Simulation summary

compound & case & theory & remark & stable charge q for E$_{V}$ ≤ E$_{F}$ ≤ E$_{C}$ of Si [e] \\
\hline
a Si dangling bond (backed by two O and one Si) with B in place of the Si near the interface of SiO2 on Si(001) (model 2) & 0.9 Å into the amorphous SiO2 from interface 1 & r2SCAN & one site in one model; shallow levels aren't counted & 0.00 \\